First-principles data

Task: estimate the HISS result for the N_O defect near the interface of SiO$_{2}$ with the polar faces of Al$_{0.25}$Ga$_{0.75}$N (2.5 Å into the amorphous SiO2 from interface 2, the N face, (000-1), of Al0.25Ga0.75N against SiO2, at a site bonded to 2 Si) (remark: one site in one model; shallow levels aren't counted; includes a wider rearrangement of the stack; a more oxidized form may be more stable).
Answer: stable charge with the Fermi level at the VBM of Al0.25Ga0.75N 3 e and stable charge with the Fermi level at the CBM of Al0.25Ga0.75N -1 e

Q: What does ωB97M-V/C-PCM//B3LYP-D4 give for the aqueous cleavage of the Si-Ge bond of SiH(OH)2-GeH3 (a cluster model of SiGe) by water (helped by H3PO4) (3 further explicit waters, etchant at 1 mol/L, associative path) (remark: this method missed its lab check; ωB97M-V's barriers for Ge and SiGe are far above those from measured etch rates)?
A: The Gibbs energy barrier at 25 °C (largest rise from the reactants or any minimum reached first) is 85.3 kJ/mol and the log10 of the Eyring rate per bond in s⁻¹ (25 °C, 1 mol/L of etchant) is -2.2.